DFT results

compound & space group & functional & remark & result \\
\hline
SrFI & P4/nmm & PBEsol & doubtful & harmonic average of the effective mass of holes over crystal directions 0.837 m_0 \\
AlCuIr & F-43m & PET-OMAD-S (machine-learned potential) & - & softest optical mode frequency at q = 0 (negative if unstable) 190.4 cm⁻¹ \\